a (100) superlattice of rutile TiO2 and SnO2 (1 and 3 cation planes in turn, stress-free, space group P2, the ideal rutile cell's axes, single domain at 0 K and fixed strain) was studied in r²SCAN+rVV10 with PBEsol's Born charges and ε∞ (remark: this method missed its lab check; undoped rutile TiO2 comes out much too soft), where its lowest principal static dielectric constant equals 14.4, its principal static dielectric constant ε_2 (ε_1 ≤ ε_2 ≤ ε_3) equals 17.4 and its highest principal value of the static permittivity tensor equals 20.2. TiO₂:Y (rutile, 2 Y_Ti + 1 V_O in 8 f.u.) (most stable arrangement found, (001)-oriented film, -2% in-plane biaxial strain, C2 symmetry, axes of the ideal rutile cell, a ≤ b, monodomain, clamped-cell response at 0 K) was studied in LDA (remark: the same calculation in r2SCAN+rVV10 missed its lab check; a very soft mode makes the permittivity uncertain normal to the film; the cell is polar, so this may be a frozen ferroelectric's response; its symmetry isn't settled; undoped rutile TiO2 comes out much too soft), where its lowest principal static dielectric constant equals 14.7, its principal static dielectric constant ε_2 (ε_1 ≤ ε_2 ≤ ε_3) equals 45.1 and its lower bound on the highest principal static permittivity equals 57.